* Mg2ZnGa9 (space group P4/mmm), Sn substituting for Mg, 1 in 4: DFT-HSE06 density of states within about 0.4 eV of the Fermi level 0.311 states/eV per atom
* chalcopyrite cadmium germanium phosphide (space group I-42d), Sc-on-Cd substitution (Sc_Cd), 1 in 8: SevenNet-l3i5 (machine-learned potential) substitution energy -1.79 eV
* CoPt2Ni2Si4 (space group P3m1), (11-20) surface, 7.8 Å film: PET-OMat-S (machine-learned potential) surface energy 1.41 J/m2
* LiNbO3-type magnesium titanate (space group R3c), In-on-Mg substitution (In_Mg), 1 in 8: PBEsol+U net spin moment of the cell 1 μB, largest spin moment on one atom 0.182 μB
* CoK2CsO2 (space group I4/mmm), Ba-on-Cs substitution (Ba_Cs), 1 in 5: DFT-HSE06 (remark: doubtful: the moment doesn't fit the electron count, so bands are partly filled on this k-mesh) calculated widest gap near the Fermi level 2.299 eV, calculated gap between filled and empty levels 0.000 eV, net spin moment of the cell 9.752 μB, largest spin moment on one atom 1.949 μB
* Au4MgSr2Ge3 (space group P-4m2): r2SCAN+rVV10 density of states within about 0.4 eV of the Fermi level 0.381 states/eV per atom
* Zr3S2Se3Te, neutral Zr vacancy (V_Zr) (next to 4 S and 2 Se) in a sheet, 27-atom cell, from the pure elements: r2SCAN+SOC (remark: doubtful: it includes the strain energy of another functional's geometry) formation energy 6.45 eV
* Pb5Mg2S4Se3 (space group R3m), neutral antisite S on the Se sublattice (S_Se) (site 2 of 3), 42-atom cell: HSEsol calculated widest gap near the Fermi level 0.743 eV, calculated gap between filled and empty levels 0.743 eV
* Cu5AgPt4, slab model of the (101) surface, about 8 Å thick ({501} on the underlying tetragonal axes), with Ni for the outermost Cu: DFT-PBEsol mean distance to the nearest neighbour 2.513 Å, height between the outermost atoms 7.601 Å, distance from a replaced site to the nearest atom of the rest of the film 2.369 Å
* ordered TaTe0.75S1.25 (space group Pm): OFR2 density of states within about 0.4 eV of the Fermi level 0.558 states/eV per atom
* hexagonal cadmium selenide, Ti-on-Cd substitution (Ti_Cd), 25% Ti: DFT-PBEsol calculated widest gap near the Fermi level 0.957 eV, calculated gap between filled and empty levels 0.000 eV [experiment: undoped CdSe (P63mc): band gap 1.74 eV (300 K)]
* CsClF6 (space group R-3), neutral H at an interstitial site (H_i), 24-atom cell: r2SCAN+D3(BJ)-ATM calculated widest gap near the Fermi level 1.604 eV, calculated gap between filled and empty levels 1.604 eV
* Ga2LiCo3 (space group P4/mmm): DFT-HSE06 density of states within about 0.4 eV of the Fermi level 0.253 states/eV per atom, spin polarisation near the Fermi level -21.05 %, largest spin moment on one atom 2.217 μB
* Au4Er (110) (space group I4/m), 4.7 Å film: DFT-PBEsol mean distance to the nearest neighbour 2.830 Å, distance between the film's outermost nuclei 3.123 Å, shortest distance between two atoms 2.795 Å
* NbNaK2Se4 (100) (space group I-42m), 15.9 Å film: TPSS (remark: doubtful: it includes the strain energy of another functional's geometry) surface energy 0.12 J/m2
* YSi3 (space group I4/mmm): AM05 density of states within about 0.4 eV of the Fermi level 0.367 states/eV per atom